First-principles data

At the r2SCAN+SOC level, the (010) facet of BaCaZn [#12] (8.9 Å thin film) shows a calculated energy gap of 0.00 eV.

According to HSE06, the (100) facet of FeIr$_2$Ni$_8$ [#12] (12.3 Å thin film) has a maximum site-projected spin moment of 3.430 Bohr magnetons.

According to r²SCAN, Cr substituting for Fe in EuFe2Si2 [I4/mmm] (1 in 10) (remark: doubtful) has a near-Fermi-level density of states (DOS, window half-width ≈ 0.4 eV) of 1.443 states/eV per atom, a spin polarization near the Fermi level of 55.09 %, a net spin magnetization integrated over the cell of 40.87 Bohr magnetons and a maximum site-projected spin moment of 6.742 Bohr magnetons.

At the WC level, an ultrathin sheet of WSTe [#6] (layer number N = 1) shows an electron affinity of 3.79 eV.

At the PBEsol level, the (110) surface of MgYPdAg [F-43m] (16.8 Å film) shows a work function Φ of 3.43 eV.

At the PBEsol level, the (100) surface of ScMo5 [C2/m] (14.3 Å film) shows a calculated energy gap of 0.00 eV.

According to r²SCAN, a neutral vacancy on the In sublattice (12-fold site) in YbCoIn$_5$ [#123] (28 atoms/cell) (remark: doubtful: the average over energy may be far from the value at the Fermi level itself, and can even change the other way) has a near-Fermi-level density of states (DOS, window half-width ≈ 0.4 eV) of 1.493 states/eV per atom.

According to HSE06, the (110) surface of Hf3ZrC4 [P4/mmm] (11.6 Å film) has a calculated energy gap of 0.00 eV.

At the SevenNet-l3i5 (machine-learned potential) level, substitutional Ga on the Hg site (site 1 of 2) in BeHg$_6$Te$_7$ [#146] (1 of 12 replaced) shows a substitution energy E$_{sub}$ of -0.34 eV.

According to PBEsol, K$_2$Hf$_2$BrCl$_5$ [#38] (remark: doubtful: the cell and its end members may not have kept one structure) has an excess enthalpy over a mechanical mixture of P63/mmc KHfCl$_3$ and P63/mmc KHfBr$_3$ of -0.273 meV per atom.

At the HSE06 level, the (0001) facet of Al$_4$HfZr$_2$C$_6$ [#166] (16.3 Å thin film) shows a calculated energy gap of 0.00 eV.

According to HSE06, the (100) facet of LaFeCN [#129] (5.4 Å thin film) has a calculated energy gap of 0.00 eV.

At the mBEEF level, TaW4Mo5 [P4/mmm] (remark: doubtful) shows a near-Fermi-level density of states (DOS, window half-width ≈ 0.2 eV) of 0.580 states/eV per atom.

At the HISS level, the (11-20) facet of TaNbInC [#187] (6.3 Å thin film) (remark: doubtful: it includes the strain energy of another functional's geometry) shows a surface energy per unit area of 2.46 J m-2.

At the vdW-DF-C09 level, substitutional Mo on the vanadium site (site 1 of 2) in VSb$_2$Se$_4$ [#2] (1 of 4 replaced) (remark: doubtful: it includes the strain energy of another functional's geometry) shows a substitution energy E$_{sub}$ of 1.72 eV.

At the rev-vdW-DF2 level, the (11-20) facet of ordered Ba$_{0.75}$Sr$_{0.25}$ [#187] (8.6 Å thin film) (remark: doubtful: it includes the strain energy of another functional's geometry) shows a surface energy per unit area of 0.41 J m-2.